{"formula": "slab model of the antipolar orthorhombic Pbca HfO2 (211) surface (free-standing, 2 cation layers)", "case": "Miller indices referred to a 10.0 × 5.2 × 5.0 Å cell, clean surface", "xc": "r2SCAN+rVV10", "remark": "not checked against measurements", "effective coordination number in cation layer 1 from the surface, averaged over both faces": 5.7}
{"formula": "free-standing (101) slab of polar orthorhombic (Pca21) Hf0.5Zr0.5O2 with 6 cation layers", "case": "polar axis: c, ordering: alternate Hf/Zr planes, supercell: 1×2, O²⁻ transferred from negative to positive face: 1 per 74 Å²", "xc": "r2SCAN+rVV10", "remark": "not checked against measurements", "effective coordination number (ECN) in cation layer 1, counting from the positively polarised face": 4.9, "effective coordination number (ECN) in cation layer 2, counting from the positively polarised face": 6.2, "effective coordination number (ECN) in cation layer 3, counting from the positively polarised face": 6.7, "effective coordination number (ECN) in cation layer 4, counting from the positively polarised face": 6.7, "effective coordination number (ECN) in cation layer 5, counting from the positively polarised face": 6.3, "effective coordination number (ECN) in cation layer 6, counting from the positively polarised face": 4.9}
{"formula": "Pbcn ZrO2 (100) slab in vacuum (6 cation layers)", "case": "bare slab, lateral cell dimensions optimized, areas based on the original cut, indices in the 5.0 × 5.6 × 5.2 Å basis", "xc": "r2SCAN+rVV10", "remark": "not checked against measurements; the Pbcn crystal isn't quite a minimum; the film left that phase as it relaxed, and what it became depends on the search", "CN_eff (cation layer 1 from the higher-E_vac side)": 5.1, "CN_eff (cation layer 2 from the higher-E_vac side)": 6.0, "CN_eff (cation layer 3 from the higher-E_vac side)": 6.8, "CN_eff (cation layer 4 from the higher-E_vac side)": 6.8, "CN_eff (cation layer 5 from the higher-E_vac side)": 6.8, "CN_eff (cation layer 6 from the higher-E_vac side)": 5.4}